chalcopyrite copper gallium diselenide, sodium dopant on a gallium site, sublattice concentration 1/10 | PBEsol (remark: doubtful) | net spin moment of the cell: 0.230 μB | largest spin moment on one atom: 0.011 μB